Calculated properties

## cubic Y2O3 (Ia-3, No. 206), hydrogen in an interstitial position (H_i), charge -1, C3 symmetry, local vibrational mode: the 2nd highest of 2
r2SCAN results
fractional contribution of the defect's hydrogen atom to the kinetic energy of the mode: 0.95
angle between ⟨111⟩ and the displacement of the defect H atom: 1 degrees

## graphite (0001), one impact of a neutral 5 eV Ar atom, incidence angle 45° from the surface normal, impact parameters 2.00 and 1.01 Å to two top-layer C atoms, slab at 0 K, depth measured from the topmost host atom, positive inward
r2SCAN molecular dynamics results
remark: the total energy wasn't well conserved; one trajectory, not a mean
kinetic energy (KE) of the bombarding particle after 1.3 fs: 5.03 eV
kinetic energy (KE) of the bombarding particle after 15.6 fs: 4.96 eV
kinetic energy (KE) of the bombarding particle after 28.6 fs: 4.56 eV
kinetic energy (KE) of the bombarding particle after 44.2 fs: 3.31 eV
kinetic energy (KE) of the bombarding particle after 52 fs: 2.61 eV
kinetic energy (KE) of the bombarding particle after 62.4 fs: 2.26 eV

## HfO2 (Pca21, No. 29), tantalum incorporated on the hafnium sublattice (Ta_Hf), spin state with total moment 0 μB for defect charge -3 and 1 μB for defect charge -4
r2SCAN + one-dimensional multiphonon theory with HSE06 coupling results
remark: the repulsion is overstated; such values missed their lab check badly, and real capture can be far faster
electron trapping cross-section at 300 K, direct multiphonon mechanism, trap charge -3 before capture: 2.7e-22 cm²

## a-In–Ga–Zn–O with cation ratio In:Ga:Zn = 5:1:3, In atom (bonded to 5 O at 2.11 to 2.22 Å), no defects, quench #1
LAK on r2SCAN geometries results
remark: such values missed their lab check, which had only other elements; a learned potential made the glass
C_Q(¹¹⁵In): 179 MHz

## wurtzite Ga0.75Sc0.25N doped with 4.17% In on the cation sites, zero stress, one Ga34Sc12In2N48 special quasirandom structure (SQS), single-domain
r2SCAN+rVV10 results
remark: not checked against measurements
second-order elastic constant C11: 295 GPa
second-order elastic constant C12: 140 GPa
second-order elastic constant C13: 120 GPa
second-order elastic constant C33: 264 GPa
second-order elastic constant C44: 79 GPa

## 0.5 ML O(3-fold hollow)/Mo(110)-(2×1), surface O atom (bonded to 3 Mo, and to Zr of the adsorbate; 0.1 Å above the adsorbate-free surface's top heavy atom; one of 2 alike) beside intact adsorbed Zr(NMe2)4, surface concentration Γ = 0.89 nm⁻²
r2SCAN+rVV10 results
remark: partly dissociated, with a bond stretched by over 18%
shortest O–Mo bond length: 2.05 angstrom
O-Mo bond length (max): 2.21 angstrom
O–Zr(ads) bond length: 2.21 angstrom

## the product complex of the gas-phase protolysis RhCp(CO)2 + CH3OH → Rh(CH3O)(CO)2 + CpH, singlet
ωB97X-D3(BJ) results
entropy minus the summed entropies of the isolated reactants, all at 1 bar and 298 K: -159.3 J/(mol K)
overall charge on the first reactant's atoms by Hirshfeld (stockholder) partitioning: 0.28 e

## Cu self-diffusion along the coincidence interface of Cu(111) with W(110), heterointerface cell of 10:8 surface cells at 5.3°, W lattice strained to fit by -0.3% and -2.3%
PBEsol results
remark: the same calculation in r2SCAN missed its lab check; an idealized interface
energy of formation of a Cu vacancy: 1.04 eV
Cu self-interstitial atom formation energy: 2.85 eV

## NaCl (Fm-3m, No. 225), mode I cleavage on (111), complementary Na- and Cl-terminated surfaces, initial interplanar distance 1.62 Å at the cleavage plane
r2SCAN results
remark: not checked against measurements; may depend on the slab's thickness
ideal work of separation to form two surfaces relaxed with (1×1) periodicity: 3.52 J/m2
unrelaxed work of separation (both surfaces combined): 3.74 J/m2
rigid decohesion energy per bond crossing the cleavage plane: 1.06 eV

## O vacancy capturing one H in amorphous Ga-Zn-O (Ga:Zn = 1:2), +1 charge state, H–Ga and H–Zn bond lengths 1.62 and 1.84 Å, shortest H···O distance 2.77 Å
r2SCAN results
remark: a learned potential made the glass; this method's wavenumbers just missed their lab check
largest harmonic wavenumber of the hydrogen vibrations: 1742 cm^-1
Bader atomic charge of H: -0.43 e

## Si dangling bond (backed by two Si and one O) with P in place of the Si near the interface of SiO2 on Si(001), Si side of interface 1, d = 1.3 Å
r2SCAN results
remark: one site in one model; not checked against measurements
passivation reaction energy (negative if exothermic) exchanging atoms with black P and Si (Fermi level at mid-gap of Si): -0.38 eV

## AlMe2Cl adsorbed on bare β-Ga2O3(010), coverage 0.73 per nm², reacted: split into AlCH3Cl (on Ga and O) and CH3 (on Ga), 1 Al-C bond opened
rev-vdW-DF2//r2SCAN+rVV10 results
remark: not checked against measurements; counts from the monomer, though the vapour can be largely dimers; the surface is metastable, as it has a lower form; other products may be lower
reactive adsorption energy from the gas (negative if exothermic): -4.68 eV